First-principles data

At the r²SCAN level, Zn5AlSeTe5 in Aem2, No. 39 (pair in the middle configuration) shows a calculated maximum gap around the Fermi energy of 1.300 eV and a calculated energy separation between the highest filled and lowest empty states of 0.000 eV.

According to rVV10, Hf9Se2S16 in C2/m, No. 12 (near configuration) has a calculated maximum gap around the Fermi energy of 0.886 eV and a calculated energy separation between the highest filled and lowest empty states of 0.886 eV.

At the HSE level, sulfur at the tellurium position (S_{Te}) (site 3 of 7) in ordered Cd0.875Zn0.125Se0.125Te0.875 in Cm, No. 8 (sublattice concentration 1/21) shows a calculated maximum gap around the Fermi energy of 1.243 eV and a calculated energy separation between the highest filled and lowest empty states of 1.243 eV.

At the DD-RSH-CAM level, a neutral Ga vacancy (site 1 of 5) in In2Ga5P6As in P1 (42-atom cell) (remark: doubtful) shows a calculated maximum gap around the Fermi energy of 1.275 eV, a M_tot per cell of 3 Bohr magnetons and a highest spin moment of any atom of 0.238 Bohr magnetons.

According to vdW-DF-C09, lanthanum at the strontium position (La_{Sr}) in MnZrSr2O6 in Fm-3m, No. 225 (sublattice concentration 1/8) (remark: not the ground state) has a calculated maximum gap around the Fermi energy of 1.067 eV and a calculated energy separation between the highest filled and lowest empty states of 0.000 eV.

According to r²SCAN50+SOC, sodium at the potassium position (Na_{K}) in Ir2K3O6 in R-3, No. 148 (sublattice concentration 1/12) (remark: doubtful: the cells may be in different spin or electronic states, so their differences needn't come from the stated change) has a calculated maximum gap around the Fermi energy of 2.688 eV and a calculated energy separation between the highest filled and lowest empty states of 2.688 eV.

At the HSE level, In5GaSb6 in P2 shows a calculated maximum gap around the Fermi energy of 0.288 eV and a calculated energy separation between the highest filled and lowest empty states of 0.288 eV.

At the TASK level, sulfur at the oxygen position (S_{O}) (5-fold site) in Rb2Sb2Al2O7 in P-3m1, No. 164 (sublattice concentration 1/14) shows a calculated maximum gap around the Fermi energy of 4.422 eV and a calculated energy separation between the highest filled and lowest empty states of 4.422 eV.